Calculated properties

compound	system	functional	remark	result
O interstitial in amorphous In-Zn-O (In:Zn = 1:1)	charge -2, as an oxide ion, with O bonded to Zn at 1.95 Å, Zn at 2.05 Å, In at 2.11 Å, In at 2.20 Å	r2SCAN	a learned potential made the glass	ω_max of the defect (harmonic, host fixed) 543 cm-1; Bader charge on that O atom -1.28 e
wz-AlN:Ca,Hf with 25% Ca and 25% Hf as percentages of all cation sites	stress-free, one quasi-random Al24Ca12Hf12N48 cell	r2SCAN	not checked against measurements	a-axis lattice parameter 3.417 Å; unit-cell edge c 5.172 Å